According to r2SCAN molecular dynamics, the recoil ejection of N from the surface of bare (10-10)-oriented AlN surface (PKA: N with 4 N–Al bonds to the surface, depth from topmost atom: 0.84 Å, E_PKA = 12.51 eV, direction: outward normal, cell: 0.93 nm², temperature: 0 K, one trajectory) has a kinetic energy of the N along the normal (at 4.18 fs) of 11.26 eV, a kinetic energy of the N along the normal (at 8.67 fs) of 9.40 eV, a kinetic energy of the N along the normal (at 12.77 fs) of 7.39 eV, a kinetic energy of the N along the normal (at 18.54 fs) of 5.28 eV, a kinetic energy of the N along the normal (at 25.34 fs) of 3.61 eV and a kinetic energy of the N along the normal (at 32.28 fs) of 2.31 eV.